First-principles data

We ran RPBE ΔSCF on r2SCAN+rVV10 geometries on a Zn atom (in C2H5Zn; bonded to C, and to 3 Pt of the surface) of the adsorbed product of the step ZnEt2 → ZnEt* + Et* on bare Pt(111) (coverage 0.94 per nm²) (remark: not checked against measurements; the program warned about the relaxation's electronic state; the product may have lower forms) and found that its work-function-corrected Zn 2p3/2 core-level shift relative to Zn bonded to 2 C in gaseous ZnEt2 (adsorbate-free surface Φ added) is -2.08 eV.
We ran r2SCAN ΔSCF on r2SCAN+rVV10 geometries on a surface Zn atom (bonded to 3 O, and to Cl of the adsorbate; 1.3 Å below the adsorbate-free surface's top heavy atom; one of 2 alike) beside reacted TaCl5 (split into Cl4Ta (on O and Zn) and Cl (on Zn)) on hydroxylated wurtzite ZnO(0001) surface with 5.6 OH per nm² in bridge sites (at a coverage of 0.92/nm²) (remark: its lab check passed, but had no case like this; the slab has an unscreened polarization field; the slab's own field lowers the top's lines by roughly 0.2 eV against the substrate's; other products may be lower) and found that its XPS chemical shift of Zn 2p3/2 from the substrate component is 0.27 eV and its initial-state contribution to the Zn 2p3/2 core-level shift relative to the substrate peak is 0.25 eV.